| Formula | Space group | System | Theory | Calculated energy gap [eV] |
|---|---|---|---|---|
| ordered Mg₀.₂₅Hg₀.₅Zn₀.₂₅Te | No. 25 | using the CdHg₂ZnTe₄ cell parameters | r²SCAN0 | 2.00 |